First-principles data

1. Mo((CH3)3CN)2Cl2* -> Mo(CH3C(CH2)(CH3)N)((CH3)3CN)Cl2* + H* on Mo(110) with 6.8×10¹⁴ Cl cm⁻² preadsorbed, in-plane cell area 1.75 nm²: optB88-vdW//rev-vdW-DF2 (remark: the same calculation in rev-vdW-DF2 missed its lab check on clean surfaces' barriers; a ligand has nearly left the adsorbed molecule) energy barrier for the surface reaction from the adsorbed initial state 1.01 eV
2. vacancy-compensated Eu-doped Hf0.5Zr0.5O2 (monoclinic, P21/c) with 12.5% Eu on cation sites and 3.12% vacancies on O sites, no applied stress, one SQS realization with cell contents Hf14Zr14Eu4O62: HSE06 (remark: not checked against measurements) pseudocubic lattice parameter, shortest axis 5.192 Å, intermediate axis length of the pseudocubic unit cell 5.225 Å, length of the longest pseudocubic cell edge 5.346 Å
3. cubic SiC (3C, F-43m) doped with 7.6×10²⁰ cm⁻³ B (1.56% of the Si sites), periodic dopants in the neutral charge state, lattice vectors of the r2SCAN-relaxed undoped host, spin-orbit effects omitted: LAK on r2SCAN geometries (remark: the same calculation in HSE06 missed its lab check) calculated ΔEg (undoped host, same hole density, jellium background) 0.021 eV, hole effective mass from the plasma frequency (undoped host in jellium, same p) 0.693 m₀, unscreened ħω_p (undoped host, same hole concentration in jellium) 1.23 eV
4. ordered Ga0.25Al0.75P (P-43m, #215), Sr_{Ga}, ordered compound, μi set to the pure elements: HSE06 (remark: not checked against measurements) E_form (EF at midgap) 1.44 eV, favored charge state for the Fermi level at the gap center -1 e, ΔEf(q = +1) with the Fermi energy at the VBM 1.82 eV, ΔEf(q = 0) with the Fermi energy at the VBM 1.94 eV, ΔEf(q = -1) with the Fermi energy at the VBM 2.59 eV
5. Ru (ruthenium metal) (P63/mmc, #194), pair of substitutional aluminum (replacing ruthenium) and interstitial oxygen atoms, 96-site supercell, pair distance 1.72 Å, no shared host neighbors, O coordinated to 3 Ru: r²SCAN (remark: not checked against measurements) binding energy of the complex (positive if association is favoured) 1.227 eV
6. AlAs (F-43m), recoiling Al atom, bonded to 4 As, 144-atom cell at 0 K, kicked along [-1 0.15 0.55], 46° from pointing at a bonded neighbour, on a line that passes 1.1 Å from the As atom 4.6 Å ahead, one trajectory after a recoil of 29.7 eV: RPBE on r2SCAN geometries (remark: not checked against measurements) excess potential energy ΔE_pot over the pristine lattice at the trajectory's highest-energy snapshot 20.84 eV
7. monolayer ZrSSe on monolayer GaSe, S-Zr-Se from the bottom, in AbbA CaB stacking, anion positions in capital letters, lowest plane first, strained to remove the lattice mismatch: HSE06-D3(BJ) on r2SCAN+rVV10 geometries (remark: not checked against measurements; sensitive to the layer spacing, which this method didn't relax) relative energy (AbbA BcA stacking taken as zero) 16.49 meV per unit cell
8. ZnInGaO4 (IGZO) (R3m, #160), La_{Ga}: DD-RSH-CAM shortest La–O bond length, q = +2 2.22 Å, off-center displacement of La (charge state +2) 0.33 Å
9. AlHF2(ads) → AlHF(ads) + F(ads) on the Pt(111) surface: r2SCAN+rVV10//rev-vdW-DF2 (remark: this method puts whole depositions too far uphill) ΔE of reaction with adsorbates at infinite separation 1.22 eV
10. β-gallia, Be_{Ga}-F_{O} complex, charge 0, at a 4-fold site of Ga and a 3-fold site of O, Cs symmetry, atom: the defect's F, with 2 Ga and 1 Be as neighbours: r²SCAN largest eigenvalue of the on-site force-constant matrix (all other atoms held fixed) 7.90 eV/Å², intermediate principal value of the onsite force-constant tensor Φii (all other atoms clamped) 7.20 eV/Å², on-site IFC (softest axis, other atoms fixed) 3.80 eV/Å²
11. monoclinic hafnium dioxide, N_{O}-Ti_{Hf} complex, charge 0, spin 1/2, on the O site with 3 Hf at a mean 2.08 Å, about C1 symmetry, nucleus: O with 1 Ti at 1.87 Å and 2 Hf at 2.12 to 2.19 Å, 2.65 Å from the atom with the most spin: HSE06 (remark: this charge is never the stable one) Np↑ − Np↓ in the atom's PAW sphere 0.049 electrons
12. [Sr(C6H6O7)(H2O)6]⁰(aq), dodecahedral, singlet, ligand bound by 2 carboxyl O, protonated at alcohol O and carboxyl O; ligand, in any protonation state: citrate: B3LYP-D4/C-PCM with no outer waters highest harmonic vibrational frequency 3852 cm⁻¹
13. antipolar orthorhombic (Pbca) HfO2 with Ti on 6.25% of the cation sites, clamped to the polar phase's (001) plane at +2% biaxial strain, in its own lowest orientation, one quasi-random Hf30Ti2O64 cell: HSE06 on r2SCAN+rVV10 geometries (remark: not checked against measurements) highest occupied state relative to that of the polar Pca2_1 film (anion alignment) -0.08 eV, conduction-band offset relative to the polar Pca21 film (anion-aligned) -0.17 eV
14. Bi diffusion along the coincidence interface of Cu(111) with bcc Ta(110), matched at 14:10 surface cells, rotated by 10.2°, Ta strained by 3.1% and -2.7%: PBEsol (remark: the same calculation in r2SCAN missed its lab check; an idealized interface) ΔE_seg (reference: most stable solute site in bulk Cu, negative = segregation favored) -0.59 eV
15. reaction IrCp(CO)2* → Ir(CO)2* + (Cp)* on Ir(100): rev-vdW-DF2 (remark: this method puts whole depositions too far uphill; an adsorbate's ring lies on the surface, and has nearly left its metal) ΔE of reaction with adsorbates at infinite separation -0.64 eV
16. near-interface C_O in an a-SiO2/a-InGaZnO4 stack, within non-crystalline InGaZnO4, 2.5 Å from interface no. 2: HISS (remark: one site in one model; a metastable level in HSE06; includes a wider rearrangement of the stack; an unsure charge correction; the same calculation in HSE06 missed its lab check) Fermi level above the amorphous InGaZnO4 VBM at which charge states +5 and +4 have equal formation energy 1.08 eV
17. Ta (tantalum metal) (Im-3m, #229), vacancy-mediated beryllium diffusion, replacing tantalum, with a tantalum-site vacancy as its partner: optB86b-vdW on r2SCAN geometries (remark: the same calculation in r2SCAN missed its lab check on differences between solutes) activation energy of diffusion with equilibrium vacancies 3.61 eV, Ea for diffusion at constant cv 0.43 eV
18. 4H-SiC (P63mc), Cl on C's site, 4H polytype, hexagonal (h) C site, charge -1, no free-carrier scattering, 1e20 defects/cm³: HSE06 (partly with r2SCAN force constants) + T-matrix and Boltzmann transport (remark: the same calculation in r2SCAN missed its lab check on dopants that give free carriers; the defect's scattering is probably a little low; from a small supercell, whose images affect the defect strongly) mean phonon scattering rate at 2 THz due solely to defect-induced IFC changes 0.14 ns⁻¹, mean phonon scattering rate at 3 THz due solely to defect-induced IFC changes 0.90 ns⁻¹, mean phonon scattering rate at 4 THz due solely to defect-induced IFC changes 3.8 ns⁻¹, mean phonon scattering rate at 6 THz due solely to defect-induced IFC changes 37 ns⁻¹, mean phonon scattering rate at 8 THz due solely to defect-induced IFC changes 160 ns⁻¹, mean phonon scattering rate at 12 THz due solely to defect-induced IFC changes 140 ns⁻¹
19. gaseous ScCp2(SiH3), name: bis(cyclopentadienyl)(silyl)scandium: ωB97M-V//ωB97X-D3(BJ) (remark: not checked against measurements) vertical ionization potential 7.70 eV, adiabatic ionisation energy to the rearranged cation 7.05 eV, vertical EA 0.46 eV, adiabatic electron affinity (AEA) 0.77 eV, negative-ion vertical detachment energy 0.77 eV
20. elementary step SiH2SiH* → SiH2* + SiH* on CoSi2(110) with mixed Co/Si termination: RPBE//rev-vdW-DF2 (remark: the barrier may be far too high, as the path may not begin at the reactant's lowest pose; no saddle, as the path falls straight to the products) activation energy along the proposed path, from the adsorbed reactant 0.72 eV
21. ZnO (P63mc) with Pb on 6.25% of the Zn sites (2.6×10²¹ cm⁻³), periodic array of neutral dopants, at the undoped r2SCAN lattice, no spin-orbit coupling: HSE06 on r2SCAN geometries (remark: not checked against measurements) doping-induced valence band edge shift (aligned at the host cores) 0.055 eV, unfolded weight at the valence band edge Ev 79 %, Pb character at the top of the valence band 0.1 %
22. TaN (tantalum mononitride) (P-6m2, #187), vacancy-mediated palladium diffusion, replacing nitrogen, with a nitrogen-site vacancy as its partner: optB86b-vdW on r2SCAN geometries (remark: not checked against measurements; activation energies built on it missed their lab check) migration energy in the (001) plane 3.68 eV, upper bound on the barrier to 3D long-range migration, Em 4.59 eV, peak energy of the highest impurity–vacancy exchange step, measured from the most strongly bound impurity–vacancy pair 1.10 eV
23. a-In-Ga-O (cation ratio In:Ga = 1:1), O atom (bonded to 3 In and 1 Ga; to 2 In and 1 Ga without the defect; 3.66 Å from the defect) at an O vacancy holding one H (charge -1; as H on metal; the missing O was bonded to 1 In and 2 Ga; nearest metals Ga at 2.0 Å, Ga at 2.2 Å, In at 2.3 Å, In at 2.8 Å and In at 3.5 Å): LAK on r2SCAN geometries (remark: such values missed their lab check; a learned potential made the glass; metals trap two of the electrons, and in HSE06 such forms are almost never as stable as charge +1; includes a lasting rearrangement of the glass) ¹⁷O quadrupole coupling constant (C_Q) 1.38 MHz
24. AlH(CH3)2 + RuCl4 → AlH(CH3)2Cl + RuCl3 reaction with all species adsorbed on Al/Ru-terminated RuAl(110): harmonic transition-state theory on optB88-vdW//rev-vdW-DF2 (remark: the same calculation in rev-vdW-DF2 missed its lab check on barriers; close to its periodic image, so may depend on the cell's size; the barrier may be too low, as DFT didn't follow the whole path) log₁₀(k1/s⁻¹), forward step, per site with θ = 1 for each adsorbed reactant, T = 200 °C 3.6, log₁₀(k1/s⁻¹), forward step, per site with θ = 1 for each adsorbed reactant, T = 300 °C 5.2, log₁₀(k1/s⁻¹), forward step, per site with θ = 1 for each adsorbed reactant, T = 400 °C 6.3, 300 °C reverse rate constant per site at unit coverages, log10(k/s⁻¹) 12.2
25. AlSc (Pm-3m, #221), Mg_{Al}, element-rich limits at μi = μi(pure element) or where a vacancy formation energy reaches zero, other compounds neglected: optB86b-vdW on r2SCAN geometries (remark: not checked against measurements) heat of solution of bulk magnesium at the Sc-rich limit -0.37 eV, heat of solution of bulk magnesium at the Al-rich limit 0.58 eV
26. α-Al2O3(0001) (hydroxylated, 15.3 μ-OH/nm²), ordered monolayer of the aminosilane C10H16F9NSi (O-H* + R-SiMe2(NMe2) → O-SiMe2R* + HNMe2, R = 1H,1H,2H,2H-perfluorohexyl), molecular coverage 2.56 nm⁻², 2 per periodic cell: r2SCAN+rVV10 on rev-vdW-DF2 geometries (remark: this kind of calculation missed its lab check; such changes were mostly too negative) coating-induced vacuum level shift without band bending 1.26 eV
27. wurtzite gallium(III) nitride, In_{Ga}-Mn_{Ga} complex, charge 0, spin 2, about Cs symmetry, nucleus: Ga with 4 N at 1.93 to 1.96 Å, 3.23 Å from the atom with the most spin, mean of 2 alike: DD-PBE0 on HSE06 geometries (remark: the isotropic part lacks core polarization) isotropic hyperfine parameter a(⁶⁹Ga) 18.7 MHz, axial hyperfine coupling constant b of ⁶⁹Ga (with A∥ = a + 2b) 1.41 MHz
28. ordered Mg0.25Zn0.75Se (P-43m, #215), K_{Mg}, ordered alloy, at the chemical-potential limit that minimizes the defect formation energy, μ_K = -2.18 eV and μ_Mg = -2.81 eV referenced to the elements: r2SCAN with HSE06 band edges + a polaron self-interaction correction (remark: not converged with the cell's size; not checked against measurements) ΔEf(q = 0) with the Fermi energy at the VBM 2.28 eV
29. a-InGaZnO (In:Ga:Zn = 3:2:1), O atom (of a hydroxyl; neighbours In at 2.20 Å (which has 6 O), In at 2.21 Å (5 O); H at 1.002 Å; 1.0 Å from the defect) at interstitial H (charge +1; as a hydroxyl; nearest metals In at 2.4 Å, In at 2.6 Å, Ga at 3.0 Å, In at 3.1 Å and In at 3.3 Å): LAK with a full core hole on r2SCAN geometries (remark: such values missed their lab check; a learned potential made the glass) ΔE_onset (O K-edge XAS, relative to the same atom without the defect) 1.44 eV, defect-induced shift of the same atom's O K-edge absorption centroid 1.38 eV
30. a-InGaZnO (In:Ga:Zn = 10:1:1), O atom (bonded to 2 In and 1 Ga at 1.87 to 2.51 Å), non-defective cell, melt-quench realization 6: HSE06 on r2SCAN geometries (remark: such values missed their lab check; a learned potential made the glass) ¹⁷O quadrupole coupling constant (C_Q) 4.44 MHz
31. the reaction AlH(CH3)I* → AlHI* + CH3* on Al/Cu-terminated η2-CuAl(001) (axes b < c < a): harmonic transition-state theory on RPBE//rev-vdW-DF2 200 °C forward rate constant, log10(k/s⁻¹) 4.5, 300 °C forward rate constant, log10(k/s⁻¹) 5.9, 400 °C forward rate constant, log10(k/s⁻¹) 6.9, 300 °C reverse rate constant per site at unit coverages, log10(k/s⁻¹) 7.5, log10 of the reaction probability per incident gas molecule at 300 °C -0.2
32. amorphous In-Ga-Zn oxide (In:Ga:Zn = 2:1:2), Ga atom (bonded to 4 O; 3.69 Å from the defect) at interstitial H (charge +1; as a hydroxyl; nearest metals Ga at 2.4 Å, Zn at 2.4 Å, Ga at 2.9 Å, Zn at 3.0 Å and In at 3.3 Å): r²SCAN (remark: such values missed their lab check; a learned potential made the glass) ⁷¹Ga quadrupolar coupling constant C_Q -14.8 MHz, quadrupolar asymmetry parameter ηQ 0.44